We ran MACE-MPA-0 (machine-learned potential) on ordered CdS₀.₂₅Se₀.₅Te₀.₂₅ (P3m1, #156) and found that its mean atomic volume is 30.8 A^3/atom.
We ran PBEsol on Hf₈Al₄CN₃ (P3̄m1, #164) (+1.5% biaxial strain in the (0001) plane) and found that its density of states within about 0.4 eV of the Fermi energy is 0.332 states/eV per atom, its strain-induced change in total energy is 6.016 meV per atom and its mean in-plane stress σ∥ (positive = tensile) is 4.278 GPa.